{"formula": "α-nickel sulphide", "case": "on the lattice of NiAs", "xc": "LDA", "density of states N(E) averaged over approximately EF ± 0.2 eV [states/eV per atom]": 0.829, "⟨vF⟩ [10⁵ m/s]": 3.259, "highest spin moment of any atom [Bohr magnetons]": 0.000, "measured": "unstrained NiS (P63/mmc): ordered moment 1.5 μB (for Ni, just below the first-order magnetic transition)"}
{"formula": "Ni3Cu3Sn2", "sg": "R3m", "case": "at 4.5 GPa", "xc": "PBEsol", "density of states N(E) averaged over approximately EF ± 0.2 eV [states/eV per atom]": 0.438}
{"formula": "CuAl", "sg": "Pm-3m", "case": "on the lattice of RhAl", "xc": "PBE", "density of states N(E) averaged over approximately EF ± 0.2 eV [states/eV per atom]": 0.345, "⟨vF⟩ [10⁵ m/s]": 8.950}
{"formula": "HfTaCN", "sg": "P3m1", "case": "on the lattice of HfWCN", "xc": "PBE", "density of states N(E) averaged over approximately EF ± 0.2 eV [states/eV per atom]": 0.658, "⟨vF⟩ [10⁵ m/s]": 3.250}
{"formula": "Pb4C3Ge", "sg": "P-4m2", "xc": "revPBE", "density of states N(E) averaged over approximately EF ± 0.2 eV [states/eV per atom]": 0.188}
{"formula": "TaWN", "sg": "P3m1", "case": "on the lattice of TaWC", "xc": "LAK", "density of states N(E) averaged over approximately EF ± 0.2 eV [states/eV per atom]": 0.603, "⟨vF⟩ [10⁵ m/s]": 6.011}
{"formula": "Ti2S3Se", "sg": "P3m1", "xc": "r2SCAN+rVV10", "density of states N(E) averaged over approximately EF ± 0.2 eV [states/eV per atom]": 0.166}
{"formula": "InAlTe3", "sg": "P63/mmc", "xc": "r²SCAN", "remark": "doubtful", "density of states N(E) averaged over approximately EF ± 0.2 eV [states/eV per atom]": 0.055}